Calculations on CuY2 (space group Pnma) with r²SCAN yield a reflectivity for light of wavelength 450 nm of 43 %, a reflectivity for light of wavelength 550 nm of 52 %, a reflectivity for light of wavelength 633 nm of 55 % and a reflectivity for light of wavelength 650 nm of 55 %.

With HSE, we obtain for TlNaN (space group C2/m) a calculated E_gap of 0.00 eV.

With r²SCAN, we obtain for Zn2AuBa2 (space group C2/m) a single-crystal elastic constant C46 of -1.0 GPa.

With HSE, we obtain for UTlNaCl6 (space group P-31c) a highest U on-site moment magnitude within atom-centered spheres of 1.88 μ_B.